First-principles data

compound & symmetry & case & functional & remark & result \\
\hline
MnFe2PtNi2 intermetallic & C2/m, no. 12 & - & DFT (r2SCAN) & - & D(E) averaged from about 0.2 eV below to about 0.2 eV above E_F 0.633 states/eV per atom; spin polarisation of the electronic states near the Fermi level -54.86 %; max. atomic spin moment m_s 3.732 μ_B \\
WInOI4 & C2/m & - & r2SCAN+rVV10 & doubtful: the average over energy may be far from the value at the Fermi level itself, and can even change the other way & D(E) averaged from about 0.2 eV below to about 0.2 eV above E_F 0.514 states/eV per atom \\
Nb2Au & I4/mcm & - & DFT-PBEsol & - & D(E) averaged from about 0.2 eV below to about 0.2 eV above E_F 0.909 states/eV per atom \\
Sr3PtIn3Sn2 intermetallic & P-62m, no. 189 & [0001] axis strained uniaxially by -1% & DFT (LDA) & - & D(E) averaged from about 0.2 eV below to about 0.2 eV above E_F 0.405 states/eV per atom \\
Cr3Fe5 intermetallic & Cmmm, no. 65 & biaxially strained by -1% in the (001) plane & mBEEF & doubtful & D(E) averaged from about 0.2 eV below to about 0.2 eV above E_F 0.818 states/eV per atom; spin polarisation of the electronic states near the Fermi level -36.04 %; max. atomic spin moment m_s 2.272 μ_B \\
Hg3SnSe2Te2 & P4/mmm, no. 123 & using the Pb3SnSe2Te2 cell parameters & DFT (r2SCAN) & - & D(E) averaged from about 0.2 eV below to about 0.2 eV above E_F 0.453 states/eV per atom \\
lithium ytterbium silicide LiYbSi & P-6m2, no. 187 & - & DFT-PBEsol & - & D(E) averaged from about 0.2 eV below to about 0.2 eV above E_F 0.562 states/eV per atom \\
Ga2B3N3P2 & I-4m2, no. 119 & pressurized to 6 GPa & hybrid DFT (HSE06) & doubtful & D(E) averaged from about 0.2 eV below to about 0.2 eV above E_F 0.179 states/eV per atom \\
Ba2Sn3Ge & Imm2 & - & DFT (LDA) & - & D(E) averaged from about 0.2 eV below to about 0.2 eV above E_F 0.481 states/eV per atom \\
ScWF6 & Fm-3m & - & WC & - & D(E) averaged from about 0.2 eV below to about 0.2 eV above E_F 1.338 states/eV per atom \\
CrCu4 intermetallic & I4/m, no. 87 & - & DFT (LDA) & - & D(E) averaged from about 0.2 eV below to about 0.2 eV above E_F 0.558 states/eV per atom; spin polarisation of the electronic states near the Fermi level 33.45 %; max. atomic spin moment m_s 2.942 μ_B \\
scandium tantalum cobalt silicide ScTaCoSi2 & C2/m, no. 12 & using the ScZrCoSi2 cell parameters & DFT-PBEsol & - & D(E) averaged from about 0.2 eV below to about 0.2 eV above E_F 0.724 states/eV per atom \\
MoTi2SSe5 & P3m1, no. 156 & - & r2SCAN+rVV10 & - & D(E) averaged from about 0.2 eV below to about 0.2 eV above E_F 0.285 states/eV per atom \\
scandium platinum arsenide ScPt5As & P4/mmm, no. 123 & - & DFT-PBEsol & - & D(E) averaged from about 0.2 eV below to about 0.2 eV above E_F 0.210 states/eV per atom; Voigt–Reuss–Hill shear modulus 81.98 GPa; Young's modulus E in the Hill approximation 218.3 GPa; elastic tensor component C11 308.8 GPa; elastic tensor component C12 176.0 GPa; elastic tensor component C13 167.9 GPa \\
Co2Cu3In5 intermetallic & P3m1, no. 156 & - & DFT (r2SCAN) & - & D(E) averaged from about 0.2 eV below to about 0.2 eV above E_F 0.506 states/eV per atom; spin polarisation of the electronic states near the Fermi level -32.30 %; max. atomic spin moment m_s 1.604 μ_B \\
La2TbAg & I4/mmm & - & HSE03 & - & D(E) averaged from about 0.2 eV below to about 0.2 eV above E_F 0.978 states/eV per atom; spin polarisation of the electronic states near the Fermi level -4.73 %; max. atomic spin moment m_s 6.225 μ_B \\